| Formula | System | Functional | Remark | Ga 1s binding energy shift in the initial-state approximation, relative to the Ga mean in the pristine film [eV] | Ga 1s BE shift (initial state only, same atom, defective minus pristine) [eV] |
|---|---|---|---|---|---|
| low-density non-crystalline InGaZnO4 (mass density 5.53 g/cm³) | Ga atom (bonded to 4 O; 3.37 Å from the defect) at an O vacancy holding one H (charge -1; as H on metal; the missing O was bonded to 1 In and 2 Zn; nearest metals Zn at 1.2 Å, In at 1.9 Å, Zn at 2.1 Å, Ga at 3.1 Å and Zn at 3.7 Å) | DFT (r2SCAN) | not checked against measurements; a learned potential made the glass; metals trap two of the electrons, and in HSE06 such forms are almost never as stable as charge +1; includes a lasting rearrangement of the glass; without the cell's charged background, about 0.2 eV higher per unit of positive charge; with the core hole its sign may differ | -0.18 | -0.04 |